{"compound": "amorphous InGaZnO4", "system": "O atom (of a hydroxyl; neighbours Zn at 1.98 Å (which has 5 O), Zn at 2.14 Å (5 O), In at 2.36 Å (6 O); H at 0.967 Å; 0.97 Å from the defect) at interstitial H (charge -1; as a hydroxyl; nearest metals Zn at 2.5 Å, Zn at 2.5 Å, Ga at 2.7 Å, In at 2.9 Å and Ga at 3.0 Å)", "method": "r²SCAN ΔSCF", "remark": "a learned potential made the glass; it may ionize in a larger cell; metals trap two of the electrons, and in HSE06 such forms are almost never as stable as charge +1; without the cell's charged background, about 0.2 eV higher per unit of positive charge", "ΔBE(O 1s) relative to the O mean in the defect-free film [eV]": 1.07}